Calculated properties

a two-atom system of uncharged Co and In in free space (for the lowest-energy unrestricted determinant found) was studied in scalar-relativistic MP2 (remark: less sure, as one determinant describes the pair poorly; unlike r2SCAN's), where its net number of unpaired spins (1.2 Å apart) equals 2 and its net number of unpaired spins (1.8 Å apart) equals 0.00.